Simulation summary

PET-MAD-S 1.6 (machine-learned potential) predicts that rhombohedral C1 In2 Te1 (R3m) (biaxially strained by +1.5% in the (0001) plane, cell otherwise fixed) has a strain energy of 4.888 meV atom⁻¹ and a mean in-plane stress σ<sub>∥</sub> (positive = tensile) of 2.041 GPa.

PET-OMAD-S (machine-learned potential) predicts that rhombohedral Ge3 Si2 (R3m) (-2.4% (0001) biaxial strain) has a strain energy of 13.31 meV atom⁻¹ and a mean in-plane stress σ<sub>∥</sub> (positive = tensile) of -4.273 GPa.

CHGNet 0.3.0+D3(BJ) (machine-learned potential) gives Cd2SeS (P-4m2) (+2% uniaxial strain along [100]) a strain energy of 0.490 meV atom⁻¹ and a uniaxial stress σ (positive in tension) of 0.323 GPa.

DFT (LDA) gives monoclinic copper lead oxide Cu<sub>2</sub>PbO<sub>2</sub> (C2/c) (+6.75% shear deformation between [100] and [010]) a strain energy of 3.209 meV atom⁻¹ and a shear stress τ of 1.106 GPa.

GFN1-xTB (tight binding) predicts that rhombohedral Ga7 N2 P5 (R3m) (biaxially strained by +1.5% in the (0001) plane, cell otherwise fixed) has a strain energy of 4.794 meV atom⁻¹ and a mean in-plane stress σ<sub>∥</sub> (positive = tensile) of 2.470 GPa.

rev-vdW-DF2 predicts that monoclinic tungsten molybdenum oxide WMo<sub>3</sub>O<sub>12</sub> (Pm) (+1.5% shear deformation between [100] and [001]) has a strain energy of 0.353 meV atom⁻¹ and a shear stress τ of 0.572 GPa.

PET-OMat-S (machine-learned potential) gives Ta3Nb3Si4 (Amm2) (-1.6% biaxial strain in the (001) plane) a strain energy of 8.769 meV atom⁻¹ and a mean in-plane stress σ<sub>∥</sub> (positive = tensile) of -5.600 GPa.

MACE-MPA-0 (machine-learned potential) gives monoclinic Co3 Ge1 Pt1 Si3 (Pm) (-1.2% (001) biaxial strain) a strain energy of 3.432 meV atom⁻¹ and a mean in-plane stress σ<sub>∥</sub> (positive = tensile) of -3.585 GPa.